Relaxed structures from a DFT study of F on O's site next to Si on La's site in La2O3 (P-3m1); at a 4-fold site of O

They can include metastable forms, forms that only their symmetry keeps from distorting, and reference structures, such as a clean host or a free molecule. Many lattices were held, and may come from another functional. Learned potentials proposed many of the starting structures, and made any amorphous part.

A supercell with the defect (1 F, 27 La, 41 O and 1 Si atoms), relaxed in r2SCAN:
70
Lattice="9.8381 -3.408 0 1.9676 -10.224 -6.127 -1.9676 10.224 -6.127" pbc="T T T"
La 7.832 -4.573 -10.733
La 5.961 -1.173 -10.749
La 2.009 -1.102 -10.728
O 9.86 -5.651 -10.096
O 8.036 -2.299 -10.121
O 3.919 -2.242 -10.077
O 5.913 1.156 -10.099
O 1.995 1.137 -9.984
F 5.89 -7.975 -8.369
O 3.92 -4.505 -8.359
O 9.881 -7.972 -8.289
O 7.795 -4.577 -8.322
O 5.979 -1.189 -8.338
O 3.945 2.266 -8.252
O 7.876 2.271 -8.298
O 1.956 -1.119 -8.231
O 0.054 2.289 -8.216
La 9.811 -5.687 -7.655
La 7.933 -2.306 -7.671
La 5.912 1.09 -7.676
La 3.847 4.57 -7.688
La 7.92 -9.14 -7.602
La 2.043 -5.737 -7.605
La 5.81 -5.654 -7.603
La 3.958 -2.241 -7.649
La 2.009 1.152 -7.56
La 0.04 4.587 -7.625
O 9.913 -10.253 -6.246
O 7.766 -6.882 -6.191
O 9.629 -3.55 -6.161
O 4.176 -0.072 -6.245
O 1.989 3.688 -6.237
O 6.319 -10.401 -6.084
O 3.871 -6.347 -6.083
O 1.94 -3.406 -6.094
O 5.846 -3.417 -6.096
O 7.892 0.013 -6.064
O 5.919 3.413 -6.093
O 3.985 6.832 -6.085
O -0.021 6.918 -6.15
O 1.999 1.182 -4.81
La 5.88 -8.002 -4.689
La 1.863 -1.098 -4.669
La -0.03 2.235 -4.658
La 3.997 2.301 -4.738
La 9.854 -7.957 -4.607
La 2.086 -7.911 -4.622
La 7.809 -4.562 -4.635
La 3.902 -4.448 -4.6
La 5.886 -1.108 -4.647
La 7.893 2.255 -4.582
La 1.968 5.695 -4.64
O 5.853 -5.73 -3.973
O 7.873 -2.272 -3.95
O 1.95 -5.686 -3.912
O 9.813 -5.7 -3.941
O 3.797 -2.075 -3.895
O 5.895 1.175 -3.924
O 0.018 4.44 -3.905
O 3.899 4.498 -3.94
O 7.811 -4.57 -2.214
O 3.922 -4.371 -2.176
O 5.901 -1.153 -2.233
O 1.686 -0.651 -2.089
O 0.285 1.805 -2.081
La 9.736 -5.726 -1.513
La 7.8 -2.323 -1.531
La 3.859 -2.078 -1.504
Si 1.209 0.702 -1.127
O 9.713 -3.488 -0.203

A supercell with the defect (1 F, 27 La, 41 O and 1 Si atoms), relaxed in HSE06:
70
Lattice="9.8381 -3.408 0 1.9676 -10.224 -6.127 -1.9676 10.224 -6.127" pbc="T T T"
La 7.822 -4.575 -10.72
La 5.965 -1.182 -10.749
La 2.007 -1.115 -10.713
La 0.131 2.317 -10.735
O 9.859 -5.646 -10.089
O 8.055 -2.296 -10.118
O 3.923 -2.233 -10.069
O 5.923 1.146 -10.087
O 2.007 1.134 -9.996
F 5.915 -7.957 -8.369
O 3.913 -4.495 -8.355
O 9.873 -7.962 -8.296
O 7.785 -4.576 -8.322
O 5.993 -1.199 -8.343
O 7.878 2.274 -8.285
O 1.958 -1.12 -8.224
O 0.071 2.286 -8.204
O 3.954 2.267 -8.248
La 9.804 -5.683 -7.659
La 7.947 -2.31 -7.683
La 3.971 -2.231 -7.656
La 5.92 1.076 -7.678
La 3.833 4.577 -7.699
La 7.93 -9.152 -7.603
La 2.031 -5.725 -7.604
La 5.795 -5.641 -7.601
La 2.024 1.147 -7.571
La 0.047 4.593 -7.628
O 9.92 -10.252 -6.269
O 4.211 -0.078 -6.268
O 7.758 -6.892 -6.169
O 9.604 -3.581 -6.16
O 1.997 3.735 -6.241
O 6.356 -10.415 -6.101
O 3.832 -6.321 -6.088
O 1.91 -3.402 -6.07
O 5.829 -3.427 -6.094
O 7.904 0.01 -6.056
O 5.907 3.418 -6.067
O 4.006 6.829 -6.069
O -0.011 6.934 -6.141
O 1.999 1.183 -4.871
La 5.908 -8.001 -4.661
La 1.843 -1.101 -4.661
La -0.038 2.235 -4.652
La 4.005 2.31 -4.732
La 9.858 -7.95 -4.585
La 7.802 -4.564 -4.631
La 3.892 -4.446 -4.602
La 5.883 -1.109 -4.642
La 7.889 2.255 -4.567
La 1.965 5.696 -4.627
O 5.839 -5.735 -3.977
O 7.87 -2.276 -3.958
O 1.946 -5.691 -3.899
O 9.801 -5.702 -3.929
O 3.783 -2.063 -3.903
O 5.893 1.171 -3.927
O 0.014 4.435 -3.898
O 3.89 4.498 -3.929
O 7.796 -4.574 -2.221
O 3.919 -4.359 -2.189
O 5.902 -1.161 -2.245
O 1.668 -0.664 -2.101
O 0.272 1.779 -2.105
La 9.721 -5.721 -1.517
La 7.798 -2.331 -1.546
La 3.855 -2.068 -1.52
Si 1.188 0.687 -1.135
O 9.698 -3.509 -0.226

A supercell with the defect (1 F, 27 La, 41 O and 1 Si atoms), relaxed in PBEsol:
70
Lattice="9.8381 -3.408 0 1.9676 -10.224 -6.127 -1.9676 10.224 -6.127" pbc="T T T"
La 7.821 -4.575 -10.724
La 5.965 -1.183 -10.749
La 2.005 -1.121 -10.709
La 0.125 2.316 -10.728
O 9.857 -5.65 -10.085
O 8.047 -2.297 -10.108
O 3.926 -2.234 -10.067
O 5.924 1.14 -10.077
O 2.008 1.135 -10.001
F 5.934 -7.947 -8.377
O 3.905 -4.496 -8.362
O 9.875 -7.964 -8.298
O 7.785 -4.581 -8.324
O 5.993 -1.2 -8.342
O 3.958 2.268 -8.258
O 7.878 2.275 -8.285
O 1.958 -1.121 -8.234
O 0.071 2.283 -8.215
La 9.804 -5.683 -7.658
La 7.946 -2.314 -7.681
La 3.974 -2.232 -7.655
La 5.921 1.072 -7.673
La 3.831 4.58 -7.694
La 7.932 -9.154 -7.601
La 2.028 -5.735 -7.61
La 5.791 -5.637 -7.603
La 2.029 1.147 -7.573
La 0.048 4.59 -7.625
O 9.905 -10.253 -6.271
O 4.209 -0.079 -6.28
O 1.996 3.734 -6.255
O 9.602 -3.584 -6.163
O 6.353 -10.413 -6.104
O 7.766 -6.892 -6.147
O 3.828 -6.319 -6.101
O 1.904 -3.39 -6.054
O 5.82 -3.438 -6.107
O 7.906 0 -6.056
O 5.902 3.417 -6.057
O 4.004 6.832 -6.072
O -0.01 6.926 -6.127
O 1.999 1.183 -4.881
La 1.842 -1.108 -4.667
La -0.045 2.233 -4.66
La 4.009 2.313 -4.731
La 5.92 -7.996 -4.648
La 9.855 -7.947 -4.585
La 7.8 -4.57 -4.634
La 3.887 -4.444 -4.603
La 5.884 -1.11 -4.644
La 7.889 2.255 -4.571
La 1.959 5.698 -4.631
O 5.834 -5.73 -3.969
O 7.863 -2.282 -3.96
O 1.946 -5.69 -3.897
O 9.797 -5.699 -3.923
O 3.79 -2.066 -3.904
O 5.897 1.164 -3.93
O 0.012 4.434 -3.903
O 3.885 4.505 -3.932
O 7.798 -4.576 -2.223
O 3.915 -4.359 -2.188
O 5.899 -1.159 -2.248
O 1.678 -0.68 -2.104
O 0.259 1.799 -2.111
La 9.722 -5.719 -1.514
La 7.796 -2.331 -1.544
La 3.857 -2.071 -1.519
Si 1.194 0.694 -1.134
O 9.688 -3.502 -0.211

A supercell with the defect (1 F, 27 La, 41 O and 1 Si atoms), relaxed in RPBE:
70
Lattice="9.8381 -3.408 0 1.9676 -10.224 -6.127 -1.9676 10.224 -6.127" pbc="T T T"
La 5.958 -1.175 -10.753
La 7.826 -4.575 -10.734
La 2.006 -1.105 -10.734
O 9.859 -5.652 -10.098
O 8.034 -2.298 -10.122
O 3.918 -2.243 -10.079
O 5.914 1.157 -10.106
O 1.993 1.135 -9.996
O 3.921 -4.503 -8.354
F 5.842 -8.006 -8.347
O 9.88 -7.972 -8.286
O 7.789 -4.579 -8.322
O 5.98 -1.188 -8.341
O 3.942 2.265 -8.254
O 7.877 2.275 -8.296
O 1.956 -1.118 -8.23
O 0.054 2.29 -8.214
La 9.808 -5.687 -7.656
La 7.932 -2.308 -7.673
La 5.912 1.091 -7.679
La 3.847 4.569 -7.691
La 7.92 -9.141 -7.598
La 2.042 -5.74 -7.606
La 5.807 -5.661 -7.602
La 3.959 -2.239 -7.648
La 2.007 1.151 -7.568
La 0.042 4.591 -7.626
O 9.916 -10.256 -6.25
O 7.761 -6.886 -6.199
O 9.623 -3.555 -6.168
O 4.183 -0.072 -6.245
O 1.987 3.696 -6.239
O -0.019 6.922 -6.154
O 6.304 -10.397 -6.089
O 3.87 -6.366 -6.087
O 1.94 -3.403 -6.089
O 5.846 -3.414 -6.091
O 7.889 0.018 -6.06
O 5.916 3.412 -6.091
O 3.989 6.826 -6.075
O 1.996 1.181 -4.802
La 5.877 -8.004 -4.699
La 1.866 -1.102 -4.672
La -0.03 2.242 -4.661
La 3.995 2.296 -4.736
La 9.855 -7.954 -4.608
La 2.082 -7.913 -4.627
La 7.809 -4.559 -4.637
La 3.903 -4.45 -4.605
La 5.89 -1.108 -4.647
La 7.89 2.255 -4.583
La 1.97 5.695 -4.64
O 5.854 -5.733 -3.98
O 7.88 -2.27 -3.951
O 1.948 -5.687 -3.916
O 9.813 -5.697 -3.942
O 3.8 -2.076 -3.901
O 5.89 1.177 -3.918
O 0.017 4.444 -3.907
O 3.895 4.487 -3.935
O 7.81 -4.569 -2.213
O 3.923 -4.369 -2.181
O 5.907 -1.156 -2.229
O 1.71 -0.654 -2.09
O 0.296 1.829 -2.082
La 9.743 -5.719 -1.512
La 7.812 -2.321 -1.53
La 3.859 -2.077 -1.508
Si 1.233 0.716 -1.115
O 9.71 -3.492 -0.188
